Simulation summary

We ran r²SCAN+U on NaV2O4 in #59 and found that its nearest neighbours (V–O) is 1.82 Å and its nearest neighbours (Na–O) is 2.37 Å.
When La3W2N6 in #139 is calculated with DFT (r2SCAN), the nearest neighbours (W–N) is 1.94 Å and the nearest neighbours (La–N) is 2.46 Å.
When ScTi5C6 in C2/m is calculated with DFT (r2SCAN), the nearest neighbours (Ti–C) is 2.13 Å and the nearest neighbours (Sc–C) is 2.25 Å.
When Ag3Zn2 in #12 is calculated with DFT (r2SCAN), the nearest neighbours (Zn–Zn) is 2.70 Å and the nearest neighbours (Ag–Zn) is 2.71 Å.
When UPb in I41/amd is calculated with DFT (r2SCAN), the nearest neighbours (U–Pb) is 3.26 Å.
When Mg2TiIr3 in #65 is calculated with DFT (r2SCAN), the nearest neighbours (Ti–Ir) is 2.62 Å and the nearest neighbours (Mg–Ir) is 2.66 Å.
We ran DFT (r2SCAN) on UCuPN in #129 and found that its nearest neighbours (U–N) is 2.24 Å and its nearest neighbours (Cu–P) is 2.36 Å.
We ran DFT (r2SCAN) on ordered Ta0.5Nb0.5W in #216 and found that its nearest neighbours (Nb–W) is 2.79 Å, its nearest neighbours (Ta–Nb) is 2.79 Å and its nearest neighbours (Ta–W) is 2.79 Å.
When ScCu3 in #166 is calculated with DFT (r2SCAN), the nearest neighbours (Cu–Cu) is 2.44 Å and the nearest neighbours (Sc–Cu) is 2.83 Å.
We ran DFT (r2SCAN) on Y2Cu7Al in #115 and found that its nearest neighbours (Cu–Cu) is 2.40 Å, its nearest neighbours (Cu–Al) is 2.48 Å and its nearest neighbours (Y–Cu) is 2.95 Å.
We ran r²SCAN+U+rVV10 on Co5(TeO3)4Cl2 in #15 and found that its nearest neighbours (Te–O) is 1.84 Å, its nearest neighbours (Co–O) is 2.01 Å and its nearest neighbours (Co–Cl) is 2.47 Å.
When Li4CeY3S8 in R-3m is calculated with DFT (r2SCAN), the nearest neighbours (Li–S) is 2.70 Å, the nearest neighbours (Y–S) is 2.74 Å and the nearest neighbours (Ce–S) is 2.82 Å.